Simulation summary

Within Stillinger-Weber (force field), a 2D form of ordered W0.5Mo0.5Se2 (biaxial strain ε∥ = +2%) is found to have an E_strained − E_unstrained of 10.91 meV atom⁻¹ and an average in-plane stress (tensile positive) of 2.670 N/m. Cu1 O1 (#131) (uniaxially strained by +2% along [110], zero transverse strain) was studied in PET-MAD-S 1.6 (machine-learned potential), where its E_strained − E_unstrained equals 1.963 meV atom⁻¹ and its stress along the uniaxial loading direction (positive for tension) equals 2.882 GPa. Within PET-OMAD-S (machine-learned potential), O2 Si1 (#9) (uniaxial strain ε = -4.5% along [100]) is found to have an E_strained − E_unstrained of 4.546 meV atom⁻¹ and a stress along the uniaxial loading direction (positive for tension) of -2.199 GPa. Within SevenNet-l3i5 (machine-learned potential), ordered Ta0.5Nb0.5 (#65) (applied [010]–[001] shear of +1.5%) is found to have an E_strained − E_unstrained of 0.446 meV atom⁻¹ and a shear stress σs of 0.515 GPa. Within SevenNet-l3i5 (machine-learned potential), Sr2RuSnO6 (C2/m) (-0.5% uniaxial strain along [100]) is found to have an E_strained − E_unstrained of 0.157 meV atom⁻¹ and a stress along the uniaxial loading direction (positive for tension) of -0.764 GPa. Within SevenNet-0 (machine-learned potential), MoCo9 (P-6m2) (-0.8% biaxial strain in the (0001) plane) is found to have an E_strained − E_unstrained of 1.936 meV atom⁻¹ and a mean in-plane stress (negative in compression) of -3.293 GPa. A 2D form of Bi2 Se1 Te2 (biaxial strain ε∥ = -2%) was studied in DFT-PBEsol, where its E_strained − E_unstrained equals 6.440 meV atom⁻¹ and its average in-plane stress (tensile positive) equals -1.682 N/m. Au1 Pt1 (#187) (uniaxially strained by +1% along [0001], zero transverse strain) was studied in EAM (force field), where its E_strained − E_unstrained equals 1.411 meV atom⁻¹ and its stress along the uniaxial loading direction (positive for tension) equals 2.773 GPa.